First-principles data

formula; case; theory; remark; transition level above valence band of amorphous In2O3 (+4/+3) [eV]; transition level above valence band of amorphous In2O3 (+3/0) [eV]
In-deficient site (V_In) with 2 H added, close to the a-HfO2/a-In2O3 interface; z = 0.8 Å into amorphous In2O3, with z = 0 at interface 1; r2SCAN; "one site in one model; the glass itself may hold the carrier; includes a wider rearrangement of the stack; involves a charge at which the stack's own anions bond to each other; the same calculation in HSE06 missed its lab check"; 0.16; 0.25